DFT results

1. hydroxylated (0001) surface of α-Al$_2$O$_3$ at a bridging OH coverage of 15.3 nm⁻², band of the O-H stretch of hydrogen-bonded OH bonded to two Al (2 modes per cell) at the reacting site after the step O-SiMe3* + TiCl4 → O-TiCl3* + SiMe3Cl (earlier: SiMe3(NMe2) binds at O-H and loses NMe2 as HNMe2), 1.4 nm² supercell: r2SCAN+rVV10 (remark: not checked against measurements; the product may have lower forms) IR band intensity per simulation cell (electric field along the surface normal) 78 km/mol
2. trigonal NTa$_2$ in P$\bar{3}$m1, free-standing 1.78 nm thick (10-10) film, 20 atomic planes, both surfaces truncated at the Ta plane 0.89 Å above the next Ta plane, current in the [0001] direction at 300 K: RPBE on rescaled r2SCAN geometries (remark: not checked against measurements; functionals differ widely on its moments) ballistic conductance per unit width 15.3 G₀/nm, Sharvin conductance per unit area 0.663 ×10¹⁵ S/m², specific ballistic conductance (G/A) divided by its bulk value 0.742, σ/σ$_{bulk}$ in the constant relaxation time approximation with τ = τ$_{bulk}$ 0.415
3. a-In–Ga–Zn–O with cation ratio In:Ga:Zn = 2:3:1, O atom (bonded to 2 In and 1 Ga; to 3 In and 1 Ga without the defect; 2.73 Å from the defect) at an O vacancy (charge 0; the missing O was bonded to 1 In and 2 Ga; nearest metals In at 1.3 Å, Ga at 1.8 Å, Ga at 2.4 Å, In at 3.3 Å and Zn at 3.5 Å): HSE06 on r2SCAN geometries (remark: such values missed their lab check; a learned potential made the glass) C_Q (e²qQ/h) of ¹⁷O 4.81 MHz
4. interstitial H in amorphous In-W oxide (In:W = 14:1), 156-atom sample no. 4, Fermi level at the conduction band minimum, against ½H2: DFT (r2SCAN) (remark: a learned potential made the glass; the activation energy is too high, to judge by measurements on In-Ga-Zn oxides) combined formation (lowest) and long-range migration energy, E$_f$ + E$_b$, in the +1 charge state -0.42 eV
5. alpha-Ga$_2$O$_3$, Ca$_{Ga}$ defect: DD-RSH-CAM (remark: this charge state isn't settled) distance between Ca and its nearest neighbor O in the +3 charge state 2.11 Å, off-centre displacement of the Ca atom at charge +3 0.26 Å
6. hydrogen transfer from adsorbed CH$_3$CHCHC to the Si-terminated HfSi(210) surface (b < c < a setting) to form adsorbed CH$_2$CHCHC: r2SCAN+rVV10//rev-vdW-DF2 (remark: not checked against measurements) ΔE$_r$ (each adsorbed species calculated separately) 0.32 eV
7. Ag(Cl) Σ11 (113)/[1$\bar{1}$0] symmetric tilt grain boundary, fcc Ag host with Cl at the boundary, solute coverage of one atom per 0.70 nm²: RPBE (remark: only its sign in r2SCAN was checked against measurements) Rice-Wang change in work of separation per solute atom, solute at its most stable site on either fracture surface (negative if embrittling) -1.78 eV
8. cubic CoSi in P2$_1$3, free-standing 0.62 nm thick (110) film, 12-layer slab, both surfaces Si-terminated, cut 0.58 Å above the underlying Co/Si layer, 3.7 O atoms/nm² ordered on the upper surface only, T = 300 K, transport along [1$\bar{1}$0]: PBEsol on rescaled r2SCAN geometries (remark: not checked against measurements; functionals differ widely on its moments) Sharvin conductance per width G$_{Sh}$/W at a Fermi-level offset of -0.2 eV 1.86 G₀/nm, Sharvin conductance per width G$_{Sh}$/W at a Fermi-level offset of -0.1 eV 2.15 G₀/nm, Sharvin conductance per width G$_{Sh}$/W at a Fermi-level offset of +0.1 eV 3.36 G₀/nm, Sharvin conductance per width G$_{Sh}$/W at a Fermi-level offset of +0.2 eV 3.71 G₀/nm
9. N_O with added H near the a-Al$_2$O$_3$/a-InGaZnO$_4$ interface, 0.2 angstroms inside the InGaZnO$_4$ (amorphous) from interface 1: HISS (remark: one site in one model; the passivant doesn't stay bonded at the defect; includes a wider rearrangement of the stack; an unsure charge correction; its depth differs with its charge; the same calculation in HSE06 missed its lab check) (+6/+5) charge transition level above the VBM of amorphous InGaZnO$_4$ 2.21 eV
10. Si$_2$Cl$_6$ adsorbed on the mixed nickel/silicon-terminated (111) face of NiSi already covered with 2.6 PF$_3$ species per square nanometer, 1.16 nm² surface supercell: rev-vdW-DF2 (remark: this method missed its lab check on clean surfaces) adsorption energy (negative values indicate binding) -0.46 eV, adsorption energy penalty vs. the clean surface (positive = weaker binding) 0.08 eV
11. near-interface O vacancy with N incorporated in an amorphous Al$_2$O$_3$/bixbyite In$_2$O$_3$(001) stack, in bixbyite In$_2$O$_3$, 7.3 Å from interface 1: HISS (remark: one site in one model; shallow levels aren't counted; the defect moves or rebonds away from this site; a more oxidized form may be more stable) energetically favoured defect charge with the Fermi level at the VB edge of bixbyite-type In$_2$O$_3$ 5 e
12. GaN with Si$_3$N$_4$ films on its polar faces, N atom (bonded to 3 Si at 1.69 to 2.08 Å; 2.3 Å from the defect's centre; 3.1 Å into the amorphous Si3N4 from the interface at the N face (000-1) of GaN) at interstitial H (charge -1; 1.0 Å into the amorphous Si3N4 from the interface at the N face (000-1) of GaN) in a stack: r2SCAN ΔSCF on HSE06 geometries (remark: atoms' shifts narrowly missed their lab check; one small model of the interface) N 1s BE shift vs. the same atom without the defect -1.65 eV
13. anatase O$_2$Ti, Y$_{Ti}$ defect, M$_{tot}$ = 1 μ_B at q = 0, M$_{tot}$ = 0 μ_B at q = -1: DD-r2SCAN (remark: the same atoms are lower as another defect) mass-weighted lattice relaxation ΔQ between the 0 and -1 charge states 2.99 amu^½ Å, max. atomic displacement, 0/-1 0.25 Å
14. LaAlO$_3$ (amorphous), reaction Al-O + HCl → Al-Cl + H-O of one molecule with one Al-O bond, at one 1.74 Å bond picked for a low transition state, with the attacked Al bonded to 4 O, and the leaving O to 2 Al and 1 La at angles of 114° and 139° to the bond, before the molecule comes: r2SCAN+rVV10 (remark: a learned potential made the glass) Bader charge on the attacked Al atom 2.48 e, Bader effective charge of the departing O atom -1.63 e
15. ZrCp(NMe2)3 adsorbed on hydroxylated monoclinic ZrO2(-111), with 4.5 bridging OH per nm², molecularly adsorbed at 0.75 per nm²: r2SCAN+rVV10 (remark: partly dissociated, with a bond stretched by over 18%; a bond of the surface opens) largest Zr-C bond length change upon adsorption 1.508 Å, largest Zr-N bond length change upon adsorption 0.178 Å, largest C-N bond length change upon adsorption 0.036 Å
16. tetragonal IrO$_2$ in P4$_2$/mnm, Mg diffusion by exchange with a vacancy, substitutional on the Ir site, paired with V_Ir: DFT (r2SCAN) (remark: not checked against measurements; a structure wasn't relaxed in its final electronic state) solute–vacancy binding energy (positive = attractive) 0.02 eV